According to r²SCAN, crystalline NbTiN2 deposited on HfO2, interfacial oxygen 7 nm⁻² (remark: a learned potential made the glass; this method failed its lab check) has an eWF of 5.365 eV. According to r²SCAN, largely disordered Nb3La on amorphous ZrO2 (remark: a learned potential made the glass; this method failed its lab check) has an eWF of 3.568 eV. At the r²SCAN level, Ag3Hf on amorphous Al2O3 (remark: a learned potential made the glass; this method failed a lab check: effective work function on HfO₂) shows an eWF of 3.932 eV. According to r²SCAN, crystalline Nb3Hf deposited on ZrO2 (remark: a learned potential made the glass; this method failed its lab check) has an eWF of 3.765 eV. At the r²SCAN level, Tl deposited on Al2O3 (remark: a learned potential made the glass; this method failed a lab check: effective work function on HfO₂) shows an eWF of 3.776 eV. According to r²SCAN, crystalline Ru3Nb on amorphous HfO2 (remark: a learned potential made the glass; this method failed its lab check) has an eWF of 4.321 eV. At the r²SCAN level, CdTl on amorphous ZrO2 (remark: a learned potential made the glass; this method failed a lab check: effective work function on HfO₂) shows an eWF of 3.960 eV. At the r²SCAN level, crystalline Al3Re on amorphous HfO2 with 4.5 O/nm² between them (remark: a learned potential made the glass; this method failed its lab check) shows an eWF of 3.672 eV. At the r²SCAN level, Rh deposited on HfO2 (remark: a learned potential made the glass; this method failed a lab check: effective work function on HfO₂) shows an eWF of 4.675 eV. According to r²SCAN, crystalline HfMoC2 deposited on HfO2, interfacial oxygen 4.5 nm⁻² (remark: a learned potential made the glass; this method failed its lab check) has an eWF of 3.947 eV. At the r²SCAN level, crystalline Tc deposited on HfSiO4 (remark: a learned potential made the glass; this method failed its lab check) shows an eWF of 4.539 eV. According to r²SCAN, crystalline W3AlN4 deposited on HfO2 (remark: a learned potential made the glass; this method failed its lab check) has an eWF of 4.209 eV. According to r²SCAN, FePb deposited on Al2O3 (remark: a learned potential made the glass; this method failed a lab check: effective work function on HfO₂) has an eWF of 4.232 eV. According to r²SCAN, crystalline WYN2 on amorphous Al2O3 with 7 O/nm² between them (remark: a learned potential made the glass; this method failed its lab check) has an eWF of 4.087 eV. At the r²SCAN level, AgHf deposited on HfO2 (remark: a learned potential made the glass; this method failed a lab check: effective work function on HfO₂) shows an eWF of 3.580 eV. At the r²SCAN level, Al3Ru deposited on ZrO2 (remark: a learned potential made the glass; this method failed a lab check: effective work function on HfO₂) shows an eWF of 3.626 eV.